DFT results

Formula  System  Theory  Remark  Result
solid Zr(C6H7N2)2(NMe2)2 (C6H7N2 has SMILES CN=c1cccc[n-]1)  molecular crystal, space group Fdd2, 2 formula units per primitive cell, hypothetical packing copied from the Ti analogue  PBE0-D4//rev-vdW-DF2  the same calculation in rev-vdW-DF2 missed its lab check on differences between like compounds  static-lattice sublimation energy 113.7 kJ/mol; sublimation enthalpy at 298 K, estimated as the static lattice energy magnitude minus 2RT 108.8 kJ/mol; van der Waals (D4) contribution to the static-lattice sublimation energy 134.4 kJ/mol
solid Nb(C7H7)(C5H4Me) (C7H7 has SMILES C1=CC=C[CH-]C=C1)  molecular crystal, space group P21/c, Z = 4 in the primitive cell, hypothetical structure based on the Ta analogue  r2SCAN-D4//rev-vdW-DF2  the same calculation in rev-vdW-DF2 missed its lab check on differences between like compounds  static-lattice sublimation energy 92.3 kJ/mol; sublimation enthalpy at 298 K, estimated as the static lattice energy magnitude minus 2RT 87.4 kJ/mol; van der Waals (D4) contribution to the static-lattice sublimation energy 55.4 kJ/mol
the sublimation BiI3(s) → BiI3(g)  layered structure, space group R-3, 2 formula units per primitive cell  PBE0-D4//rev-vdW-DF2  the same calculation in rev-vdW-DF2 missed its lab check on differences between like compounds  static-lattice sublimation energy 166.9 kJ/mol; sublimation enthalpy ΔH_sub at 298 K 162.0 kJ/mol; van der Waals (D4) contribution to the static-lattice sublimation energy 106.0 kJ/mol
sublimation 1/2 Cu2(C10H22N3)2(s) → CuC10H22N3(g) (C10H22N3 has SMILES CC(C)N=C([N-]C(C)C)NC(C)C)  C2/c molecular crystal with 2 formula units in the primitive unit cell  rev-vdW-DF2  this method missed its lab check on differences between like compounds; this functional's sublimation energies depend on the pseudopotentials  static-lattice sublimation energy 295.1 kJ/mol; sublimation enthalpy at 298 K, estimated as the static lattice energy magnitude minus 2RT 290.1 kJ/mol
sublimation of AlCl3  layered C2/m structure, 2 f.u. per primitive cell  r2SCAN+rVV10//rev-vdW-DF2  the same calculation in rev-vdW-DF2 missed its lab check on differences between like compounds  static-lattice sublimation energy 136.5 kJ/mol; sublimation enthalpy ΔH_sub at 298 K 132.2 kJ/mol
solid Ru(C5H4Me)(CO)2I  P-1 molecular crystal with 2 formula units in the primitive unit cell  rev-vdW-DF2  this method missed its lab check on differences between like compounds; this functional's sublimation energies depend on the pseudopotentials  static-lattice sublimation energy 104.7 kJ/mol; sublimation enthalpy ΔH_sub at 298 K 99.8 kJ/mol; E_coh (relative to isolated molecules at the in-crystal geometry) 107.9 kJ/mol; energy change upon gas-phase geometry optimization of a molecule extracted from the crystal -3.2 kJ/mol
solid Sn(C10H22Se2)Cl4 (C10H22Se2 has SMILES CCCC[Se]CC[Se]CCCC)  molecular crystal, space group C2/c, 2 formula units per primitive cell  r2SCAN+rVV10//rev-vdW-DF2  the same calculation in rev-vdW-DF2 missed its lab check on differences between like compounds  static-lattice sublimation energy 187.2 kJ/mol; sublimation enthalpy ΔH_sub at 298 K 182.9 kJ/mol
1/2 Al2Br6(s) → AlBr3(g)  P21/c molecular crystal with 2 formula units in the primitive unit cell  r2SCAN+rVV10//rev-vdW-DF2  the same calculation in rev-vdW-DF2 missed its lab check on differences between like compounds  static-lattice sublimation energy 107.5 kJ/mol; sublimation enthalpy ΔH_sub at 298 K 102.8 kJ/mol
solid Ru(C9H12)(C10H8) (C9H12 has SMILES C1=CC2CC=CC(C1)C2, C10H8 has SMILES c1ccc2ccccc2c1)  P-1 molecular crystal with 2 formula units in the primitive unit cell  PBE0-D4//rev-vdW-DF2  the same calculation in rev-vdW-DF2 missed its lab check on differences between like compounds  static-lattice sublimation energy 111.5 kJ/mol; sublimation enthalpy ΔH_sub at 298 K 106.7 kJ/mol; van der Waals (D4) contribution to the static-lattice sublimation energy 124.8 kJ/mol
solid CH3NOSi (SMILES O=C=N[SiH3])  molecular solid, orthorhombic Pnma, 4 formula units per unit cell  PBE0-D4//rev-vdW-DF2  the same calculation in rev-vdW-DF2 missed its lab check on differences between like compounds  static-lattice sublimation energy 46.6 kJ/mol; sublimation enthalpy ΔH_sub at 298 K 40.5 kJ/mol; van der Waals (D4) contribution to the static-lattice sublimation energy 42.0 kJ/mol
HgBr2 in solid form  molecular crystal, space group Cmc21, 2 formula units per primitive cell  r2SCAN+rVV10//rev-vdW-DF2  the same calculation in rev-vdW-DF2 missed its lab check on differences between like compounds  static-lattice sublimation energy 92.8 kJ/mol; sublimation enthalpy ΔH_sub at 298 K 89.2 kJ/mol
solid Rh(C5H6ClO2)3 (C5H6ClO2 has SMILES CC(=O)C(Cl)=C(C)[O-])  molecular crystal, space group C2/c, Z = 2 in the primitive cell, hypothetical structure based on the Fe analogue  r2SCAN-D4//rev-vdW-DF2  the same calculation in rev-vdW-DF2 missed its lab check on differences between like compounds  static-lattice sublimation energy 132.9 kJ/mol; sublimation enthalpy at 298 K, estimated as the static lattice energy magnitude minus 2RT 128.0 kJ/mol; van der Waals (D4) contribution to the static-lattice sublimation energy 93.4 kJ/mol
the sublimation In2(C6H12NO)2(Me)4(s) → In2(C6H12NO)2(Me)4(g) (C6H12NO has SMILES CC([O-])=NC(C)(C)C)  molecular crystal, space group P-1, hypothetical packing copied from the Al analogue  rev-vdW-DF2  this method missed its lab check on differences between like compounds; this functional's sublimation energies depend on the pseudopotentials  static-lattice sublimation energy 123.8 kJ/mol; sublimation enthalpy ΔH_sub at 298 K 116.8 kJ/mol; E_coh (relative to isolated molecules at the in-crystal geometry) 133.3 kJ/mol; energy change upon gas-phase geometry optimization of a molecule extracted from the crystal -9.5 kJ/mol
Mn(CO)5Br in solid form  molecular solid, orthorhombic Pnma, 4 formula units per unit cell  PBE0-D4//rev-vdW-DF2  the same calculation in rev-vdW-DF2 missed its lab check on differences between like compounds  static-lattice sublimation energy 87.2 kJ/mol; sublimation enthalpy ΔH_sub at 298 K 82.4 kJ/mol; van der Waals (D4) contribution to the static-lattice sublimation energy 82.2 kJ/mol
solid W(C4H6F3O)4O (C4H6F3O has SMILES CC(C)([O-])C(F)(F)F)  C2/c molecular crystal with 2 formula units in the primitive unit cell  PBE0-D4//rev-vdW-DF2  the same calculation in rev-vdW-DF2 missed its lab check on differences between like compounds  static-lattice sublimation energy 104.4 kJ/mol; sublimation enthalpy ΔH_sub at 298 K 100.3 kJ/mol; van der Waals (D4) contribution to the static-lattice sublimation energy 112.2 kJ/mol
solid Y(C11H20NO2)3 (C11H20NO2 has SMILES COCCN=C(C)C=C([O-])C(C)(C)C)  molecular crystal, space group P-1, 2 formula units per primitive cell, hypothetical packing copied from the Er analogue  rev-vdW-DF2  this method missed its lab check on differences between like compounds; this functional's sublimation energies depend on the pseudopotentials  static-lattice sublimation energy 185.4 kJ/mol; sublimation enthalpy at 298 K, estimated as the static lattice energy magnitude minus 2RT 180.4 kJ/mol; E_coh (relative to isolated molecules at the in-crystal geometry) 205.2 kJ/mol; energy change upon gas-phase geometry optimization of a molecule extracted from the crystal -19.8 kJ/mol